Computed values

1. cubic CdS (#216), C-for-Cd substitution: r²SCAN with HSE06 band edges zero-phonon energy for electron capture at a centre of charge +2 1.07 eV, lattice relaxation energy for electron capture by the +2 charge state 0.43 eV, avg. phonon energy (e⁻ capture at q = +2) 30 meV, classical NMP barrier (e⁻ capture, initial charge state +2) 0.23 eV, free-to-bound emission linewidth at 300 K (electron capture in charge state +2) 0.37 eV
2. InAl₇N₈ (#8), Ca-for-Al substitution, ordered-alloy cell, site 2a, N coordination number 4, mean interatomic distance to these N atoms 1.91 Å: r²SCAN with HSE06 band edges + a polaron self-interaction correction (remark: this method missed its lab check on levels) zero-phonon energy for electron capture at a centre of charge 0 3.35 eV, lattice relaxation energy for electron capture by the 0 charge state 0.61 eV, avg. phonon energy (e⁻ capture at q = 0) 69 meV, lower bound on the Huang–Rhys factor S for electron capture in charge state 0 8.8, classical NMP barrier (e⁻ capture, initial charge state 0) 3.05 eV, free-to-bound emission linewidth at 300 K (electron capture in charge state 0) 0.52 eV
3. ferroelectric LiNbO₃ (#161), La-for-Li substitution: DD-RSH-CAM (remark: the carriers may be the host's own; a charge may not be stable) zero-phonon energy for electron capture at a centre of charge +3 4.63 eV, lattice relaxation energy for electron capture by the +3 charge state 1.79 eV, avg. phonon energy (e⁻ capture at q = +3) 56 meV, lower bound on the Huang–Rhys factor S for electron capture in charge state +3 32.0, classical NMP barrier (e⁻ capture, initial charge state +3) 1.12 eV, luminescence band maximum for radiative capture of an electron by the defect with charge +3 2.84 eV
4. HfZrO4 (P21), B on O's site, an ordered alloy, on the 2a site with 2 Zr + 1 Hf + 1 O neighbours at a mean 2.21 Å: r²SCAN with HSE06 band edges (remark: a charge may not be stable) zero-phonon line (ZPL) for hole capture at q = +2 3.61 eV, lattice reorganization energy λ (h⁺ capture, initial q = +2) 1.23 eV, FWHM at 300 K of the luminescence from hole capture by a centre of charge +2 0.75 eV
5. h-BN, Li in an interstitial position: DD-RSH-CAM (remark: a lower state may be missing; this method missed its lab check on levels) zero-phonon line (ZPL) for hole capture at q = 0 6.04 eV, lattice reorganization energy λ (h⁺ capture, initial q = 0) 0.99 eV, mean phonon energy ħω for hole capture at q = 0 115 meV, HR factor S, lower limit (h⁺ capture, charge state 0) 8.6, classical barrier ΔEb for non-radiative hole capture in the 0 charge state 6.48 eV, luminescence peak if a centre of charge 0 captures a hole radiatively 5.05 eV
6. β-Ga₂O₃, Ca-for-Ga substitution, 4i lattice site, nearest-neighbour shell of 6 O atoms, mean separation 2.00 Å: DD-RSH-CAM (remark: a lower state may be missing; this method missed its lab check on levels) zero-phonon energy for electron capture at a centre of charge 0 3.82 eV, lattice relaxation energy for electron capture by the 0 charge state 1.33 eV, avg. phonon energy (e⁻ capture at q = 0) 56 meV, lower bound on the Huang–Rhys factor S for electron capture in charge state 0 23.7, classical NMP barrier (e⁻ capture, initial charge state 0) 1.16 eV, luminescence band maximum for radiative capture of an electron by the defect with charge 0 2.48 eV
7. alpha-Si₃N₄ (#159), Cd-for-Si substitution, 6c Wyckoff site, 4 N neighbors, mean distance 1.73 Å: DD-RSH-CAM zero-phonon energy for electron capture at a centre of charge -1 5.07 eV, lattice relaxation energy for electron capture by the -1 charge state 0.88 eV, avg. phonon energy (e⁻ capture at q = -1) 95 meV, lower bound on the Huang–Rhys factor S for electron capture in charge state -1 9.3, classical NMP barrier (e⁻ capture, initial charge state -1) 5.02 eV, luminescence band maximum for radiative capture of an electron by the defect with charge -1 4.19 eV
8. ScAl₇N₈ (#8), Fe in an interstitial position, ordered alloy: r²SCAN with HSE06 band edges (remark: a lower state may be missing) zero-phonon line (ZPL) for hole capture at q = 0 3.94 eV, lattice reorganization energy λ (h⁺ capture, initial q = 0) 0.96 eV, FWHM at 300 K of the luminescence from hole capture by a centre of charge 0 0.62 eV
9. Si2ON2 (Cmc21), S on O's site: HSE06 zero-phonon energy for electron capture at a centre of charge +1 6.34 eV, lattice relaxation energy for electron capture by the +1 charge state 1.09 eV, avg. phonon energy (e⁻ capture at q = +1) 68 meV, lower bound on the Huang–Rhys factor S for electron capture in charge state +1 16.0, classical NMP barrier (e⁻ capture, initial charge state +1) 6.29 eV, luminescence band maximum for radiative capture of an electron by the defect with charge +1 5.25 eV
10. zinc-blende GeSi (#216), W-for-Ge substitution: r²SCAN with HSE06 band edges zero-phonon line (ZPL) for hole capture at q = -1 0.78 eV, lattice reorganization energy λ (h⁺ capture, initial q = -1) 0.07 eV, FWHM at 300 K of the luminescence from hole capture by a centre of charge -1 0.14 eV
11. 3C-SiC (F-43m), vanadium (V, which isn't a vacancy) on C's site: DD-RSH-CAM (remark: this method missed its lab check on levels) zero-phonon line (ZPL) for hole capture at q = +1 1.40 eV, lattice reorganization energy λ (h⁺ capture, initial q = +1) 0.45 eV, mean phonon energy ħω for hole capture at q = +1 63 meV, HR factor S, lower limit (h⁺ capture, charge state +1) 7.1, classical barrier ΔEb for non-radiative hole capture in the +1 charge state 0.50 eV, luminescence peak if a centre of charge +1 captures a hole radiatively 0.95 eV
12. tetragonal PbTiO3 (P4mm), Ta on Pb's site: r²SCAN with HSE06 band edges + a polaron self-interaction correction zero-phonon line (ZPL) for hole capture at q = +2 2.58 eV, lattice reorganization energy λ (h⁺ capture, initial q = +2) 0.58 eV, mean phonon energy ħω for hole capture at q = +2 71 meV, HR factor S, lower limit (h⁺ capture, charge state +2) 8.2, classical barrier ΔEb for non-radiative hole capture in the +2 charge state 1.70 eV, FWHM at 300 K of the luminescence from hole capture by a centre of charge +2 0.51 eV